Simulation summary

According to PET-MAD, on structures that it relaxed and DFT didn't, monoclinic Bi39 Cd1 In39 O1(001) (Pm, #6) (remark: on the second side of (001), O next to In, H to O) has an energy of H2O's fragments side by side by a learned potential, which relaxed the structures of -1.10 eV.
According to PET-MAD, on structures that it relaxed and DFT didn't, monoclinic La2 O5 Ti1(100) (P2₁/c, #14) (remark: on (100), O next to La and Ti, H to O) has an energy of H2O's fragments side by side by a learned potential, which relaxed the structures of -1.14 eV.
According to PET-MAD, on structures that it relaxed and DFT didn't, the (011) surface of Ni26Pt5AuGe29Si2B (Pm) (remark: on the Ge7B side of (011), O next to B, H to Ni and Pt) has an energy of H2O's fragments side by side by a learned potential, which relaxed the structures of -1.33 eV.
According to PET-MAD, on structures that it relaxed and DFT didn't, hexagonal N1 Sn1 Zr2(0001) (P6₃/mmc, #194) (remark: on the Zr side of (0001), next to Zr) has an energy of H2O's fragments side by side by a learned potential, which relaxed the structures of -3.23 eV.
At the PET-MAD, on structures that it relaxed and DFT didn't level, the (001) surface of PbBi25MnThTe7Se11S3 (P1) (remark: on the Bi side of (001), next to Bi) shows an energy of H2O's fragments side by side by a learned potential, which relaxed the structures of 2.18 eV.